DFT results

PBEsol ΔSCF on r2SCAN+rVV10 geometries gives an F atom (bonded to C; one of 3 alike) of intact adsorbed CF4 on fluorine-terminated m-HfO2(001) with a bridging F density of 7.6 nm⁻² (0.95 nm⁻² coverage) (remark: its lab check passed, but had no case like this; one of several forms of this termination; the surface is metastable, as it has a lower form) a binding energy Eb of the fluorine 1s level with respect to the vacuum level of the surface without adsorbates (calibrated to one measured line) of 695.00 eV.